h-BN (P63/mmc), Be on B's site next to a vacancy of N, at the measured lattice, charge +1, spin 1/2, about Cs symmetry, nucleus: B with 3 N at 1.42 to 1.45 Å, 2.53 Å from the atom with the most spin by r2SCAN on HSE06 geometries (remark: this charge is never the stable one) -> e²qQ/h for ¹¹B 3.71 MHz, Voronoi atomic spin population ρ 0.007 electrons